DFT results

We ran r2SCAN+rVV10 on C2H18MgN2O12S2 [P-1] and found that its average QTAIM atomic volume of N is 12.6 Å^3, its average QTAIM atomic volume of H is 2.8 Å^3, its average QTAIM atomic volume of Mg is 4.6 Å^3, its average QTAIM atomic volume of C is 7.8 Å^3, its average QTAIM atomic volume of S is 3.5 Å^3 and its average QTAIM atomic volume of O is 16.5 Å^3. We ran r²SCAN on Ti3Ni2Zn3 [P-62m] and found that its average QTAIM atomic volume of Ti is 10.4 Å^3, its average QTAIM atomic volume of Ni is 16.3 Å^3 and its average QTAIM atomic volume of Zn is 16.8 Å^3.